Calculations on Ag2Au7Ga2 in Immm with DFT-r2SCAN yield a formation energy of -0.10 eV/atom.
Calculations on orthorhombic C₂H₁₂N₆O₆S₂Zn in Fdd2, No. 43 with r2SCAN+rVV10 yield a formation energy of -0.70 eV/atom.
Calculations on BaAu2Al3 in C2/m with DFT-r2SCAN yield a formation energy of -0.55 eV/atom.
Calculations on monoclinic C₁₂H₁₇IO₃ in P2₁, No. 4 with r2SCAN+rVV10 yield a formation energy of -0.25 eV/atom.
Calculations on orthorhombic Y₃PdSi₂ in Pnma, No. 62 with DFT-r2SCAN yield a formation energy of -0.90 eV/atom.
Calculations on tetragonal LaRuPF in P4/nmm, No. 129 with DFT-r2SCAN yield a formation energy of -2.31 eV/atom.
Calculations on orthorhombic K₅TcO₄F₂ in Amm2, No. 38 with DFT-r2SCAN yield a formation energy of -2.12 eV/atom.
With DFT-r2SCAN, we obtain for orthorhombic Mg₂Pd₂Ga in Immm, No. 71 a formation energy of -0.62 eV/atom.